According to optPBE-vdW, YNi2 (space group Fd-3m, #227) has a lowest optical phonon frequency at Γ (imaginary shown as negative) of 122.3 cm⁻¹.

At the MACE-MPA-0 (machine-learned potential) level, Gd3SnS (space group Pm-3m, #221) shows a lowest optical phonon frequency at Γ (imaginary shown as negative) of 49.68 cm⁻¹.

According to PET-OMat-S (machine-learned potential), NaRb2Ag3BiSb (space group R3m) has a lowest optical phonon frequency at Γ (imaginary shown as negative) of 41.64 cm⁻¹.

According to PET-OMat-S (machine-learned potential), HfPd2In (space group P4/mmm, #123) (uniaxial strain ∥ [100]: +1.5%) has a lowest optical phonon frequency at Γ (imaginary shown as negative) of 78.04 cm⁻¹.

According to DFT-PBEsol, Ni7Ge (space group P-6m2, #187) has a lowest optical phonon frequency at Γ (imaginary shown as negative) of 116.3 cm⁻¹.

At the PET-OMat-S (machine-learned potential) level, Rh4LiGaGe2 (space group P4/mmm, #123) shows a lowest optical phonon frequency at Γ (imaginary shown as negative) of 97.78 cm⁻¹.

At the DFT-PBEsol level, Mg2Pb (space group Fm-3m, #225) shows a lowest optical phonon frequency at Γ (imaginary shown as negative) of 174.4 cm⁻¹.

According to r2SCAN+D3(BJ), C20H10N4S2 (space group P-1) (at 2 GPa) has a lowest optical phonon frequency at Γ (imaginary shown as negative) of 26.80 cm⁻¹.